DFT results

Q: What does PET-MAD-S 1.6 (machine-learned potential) give for rubidium potassium tungsten sulfide (Rb2KWS4) (I-42m) (remark: doubtful: the cell and its end members may not have kept one structure)?
A: The energy of mixing from K3WS4 and Rb3WS4 in the I-43m structure is 1.249 meV/atom.